Computed values

Calculations on an O atom (bonded to 1 In, 2 Ga and 1 Zn; 3.79 Å from the defect) at an O vacancy (charge +2; the missing O was bonded to 2 In and 1 Ga; nearest metals Ga at 2.1 Å, In at 2.4 Å, In at 2.8 Å, Ga at 3.5 Å and In at 3.8 Å) in InGaZnO4 (amorphous, quench rate = 270 K/ps) with r²SCAN (remark: not checked against measurements; a learned potential made the glass; includes a lasting rearrangement of the glass; without the cell's charged background, about 0.2 eV higher per unit of positive charge; with the core hole its sign may differ) yield an initial-state O 1s core-level shift (CLS) from the mean O binding energy in the defect-free film of 0.10 eV and an initial-state chemical shift of the O 1s XPS binding energy from the same atom's defect-free value of -0.08 eV.
Calculations on an O atom (bonded to 2 Ga and 1 Zn; to 2 Ga and 2 Zn without the defect; 1.62 Å from the defect) at interstitial H (charge -1; as a hydroxyl; nearest metals Zn at 2.3 Å, Zn at 2.4 Å, Ga at 2.7 Å, Zn at 2.7 Å and Ga at 2.7 Å) in amorphous 2:2:1 indium-gallium-zinc oxide with r²SCAN (remark: not checked against measurements; a learned potential made the glass; the structure isn't a minimum in HSE06; metals trap two of the electrons, and in HSE06 such forms are almost never as stable as charge +1; without the cell's charged background, about 0.2 eV higher per unit of positive charge; with the core hole its sign may differ) yield an initial-state O 1s core-level shift (CLS) from the mean O binding energy in the defect-free film of -0.34 eV and an initial-state chemical shift of the O 1s XPS binding energy from the same atom's defect-free value of 0.12 eV.
With r²SCAN, we obtain for an O atom (bonded to 4 In; 3.94 Å from the defect) at interstitial H (charge -1; as a hydroxyl; nearest metals In at 2.4 Å, In at 2.5 Å, In at 2.6 Å, Ga at 2.9 Å and In at 2.9 Å) in a-InGaO (In:Ga = 3:1) (remark: not checked against measurements; a learned potential made the glass; it may ionize in a larger cell; metals trap two of the electrons, and in HSE06 such forms are almost never as stable as charge +1; without the cell's charged background, about 0.2 eV higher per unit of positive charge; with the core hole its sign may differ) an initial-state O 1s core-level shift (CLS) from the mean O binding energy in the defect-free film of 0.17 eV and an initial-state chemical shift of the O 1s XPS binding energy from the same atom's defect-free value of 0.32 eV.
Calculations on an O atom (bonded to 1 In, 1 Ga and 1 Zn; 2.94 Å from the defect) at an O vacancy holding two H (charge +2; as one H on metal and a hydroxyl; the missing O was bonded to 2 In, 1 Ga and 1 Zn; nearest metals Ga at 1.7 Å, In at 2.2 Å, Zn at 2.6 Å, In at 2.7 Å and Ga at 3.7 Å) in amorphous 1:3:2 indium-gallium-zinc oxide with r²SCAN (remark: not checked against measurements; a learned potential made the glass; without the cell's charged background, about 0.2 eV higher per unit of positive charge; with the core hole its sign may differ) yield an initial-state O 1s core-level shift (CLS) from the mean O binding energy in the defect-free film of 0.14 eV and an initial-state chemical shift of the O 1s XPS binding energy from the same atom's defect-free value of 0.13 eV.